Simulation summary

formula & symmetry & case & method & remark & result \\
\hline
hexagonal La$_2$O$_3$ & P-3m1 & Vac$_{\mathrm{O}}$–Vac$_{\mathrm{O}}$, charge -2, spin 1, on the O site with 6 La at a mean 2.73 Å and the O site with 4 La at a mean 2.39 Å, about Cs symmetry, nucleus: La with 7 O at 2.35 to 2.80 Å, 5.36 Å from the atom with the most spin, mean of 2 alike & r2SCAN on HSE06 geometries & hardly checked against measurements for such a metal; the orbital term is left out, and may be large; the isotropic part lacks core polarization & isotropic ¹³⁹La hyperfine coupling a -8.87 MHz; axial ¹³⁹La hyperfine coupling b (A∥ = a + 2b) 0.76 MHz \\
formation of C$_2$H$_2$* and C* from CHCHC* on the Mo/N-terminated (001) facet of β-phase Mo$_2$N & - & - & optB88-vdW//rev-vdW-DF2 & the same calculation in rev-vdW-DF2 missed its lab check; the surface itself rearranges & activation barrier from the adsorbed reactant 0.75 eV \\
gaseous Ru(allyl)Cl(CO)2⁻ & - & doublet, anion of: (allyl)dicarbonylchlororuthenium & ωB97X-D3(BJ) & - & zero-point energy 2.415 eV \\
clean (110) facet of Mo & - & inhibitor layer of acetylacetone (enol) (bound by Hacac → C5H7O2* + ½ H2), A = 1.54 nm² per cell & rev-vdW-DF2//r2SCAN+rVV10 & r2SCAN+rVV10 missed its lab check on layers' densities and losses; this form may be reached only by further steps & reaction energy per added molecule (from 0 to 0.7 per nm²) -3.01 eV; reaction energy per added molecule (from 0.7 to 1.3 per nm²) -3.02 eV; reaction energy per added molecule (from 1.3 to 2 per nm²) -2.99 eV; reaction energy per added molecule (from 2 to 2.6 per nm²) -2.30 eV; reaction energy per added molecule (from 2.6 to 3.3 per nm²) -1.09 eV; reaction energy per added molecule (from 3.3 to 3.9 per nm²) 0.10 eV \\
cubic MgO (100) slab model (rock salt, Fm-3m, 8 cation layers, no substrate) & - & double-sided adsorption, 2 NH$_3$ per side per (2×2) cell of 35 Å² & PBEsol on r2SCAN+rVV10 geometries & not checked against measurements; sensitive to the arrangement of H & magnitude of the difference between its faces' vacuum levels 0.00 eV \\
HCl* dissociation into Cl* and H* on O-precovered, Si-terminated tetragonal MoSi$_2$(112) (14.5 O/nm²) & - & in-plane cell area 1.24 nm² & harmonic transition-state theory on rev-vdW-DF2 & this method missed its lab check on clean surfaces' barriers; the surface itself rearranges; the layer rearranges into a higher form than its reference, and a lower one may exist; the layer has a lower arrangement that the search missed; may include a further rebuilding of the surface & log10 of the backward rate constant in s⁻¹ (300 °C, per site at unit coverages) -3.2 \\
wurtzite-structure Al$_{0.75}$Sc$_{0.25}$N with 12.5% of its cation sites occupied by Lu & - & σ = 0, single SQS configuration, Al$_{30}$Sc$_{12}$Lu$_6$N$_{48}$ & HSE06 & not checked against measurements & lattice constant a 3.312 Å; lattice constant c 5.010 Å \\
the reaction TiCpCl3(g) + 12 Al(CH3)2Cl(g) + 5 H2(g) → Al3Ti(s) + 6 Al(CH3)Cl2(g) + 3 AlCl(g) + 23 CH3(g) & - & - & ωB97M-V with measured sublimation enthalpies and rev-vdW-DF2's formation energy of the solid & this method missed its lab check & reaction enthalpy at 298 K 42.33 eV \\
β-Si3N4(0001) with 6.0 OH and 6.0 NH per nm² & - & band of the N-H stretch of hydrogen-bonded NH bonded to two Si (9 modes per cell), 1.5 nm² cell & r2SCAN+rVV10 & such values missed their lab check in r2SCAN+rVV10; rough for a hydrogen-bonded group & anharmonic wavenumber (Morse estimate) 3238 cm-1 \\
amorphous In-Ga-Zn-O (In:Ga:Zn = 2:2:1) & - & O atom (bonded to 1 In, 1 Ga and 2 Zn; 3.81 Å from the defect) at interstitial H (charge -1; as H on metal; nearest metals Ga at 1.7 Å, Zn at 1.8 Å, Zn at 2.7 Å, Ga at 3.0 Å and Ga at 3.1 Å) & r2SCAN & not checked against measurements; a learned potential made the glass; usually not the lowest form at this charge; without the cell's charged background, about 0.2 eV higher per unit of positive charge; with the core hole its sign may differ & initial-state O 1s binding-energy shift (relative to its element's mean in the defect-free film) 0.13 eV; initial-state O 1s binding-energy shift (relative to the same atom without the defect) -0.13 eV \\
bare Cu(111) & - & tetrakis(tert-butoxo)hafnium adsorbed on a full inhibitor layer of butylphosphonic acid (bound by BuPO3H2 → PC4H10O3* + ½ H2; 5.4 per nm²), 1.48 nm² cell & r2SCAN+rVV10 & - & shortest distance from the molecule's H to an inhibitor's H 2.22 Å; height of the precursor's Hf above the undisturbed layer's top heavy atom 4.6 Å; net Bader charge of the adsorbed molecule 0.01 e \\
zircon-type HfSiO$_4$ & - & Bi$_{\mathrm{Hf}}$ center, ground-state configuration in each charge state & DD-r2SCAN & the supercell may bias an open shell's anisotropy; not checked against measurements & slope of the formation energy with tensile biaxial strain in the (001) plane (charge 0) -140 meV/%; slope of the formation energy with tensile strain under uniaxial stress along [100] (charge 0) -66 meV/% \\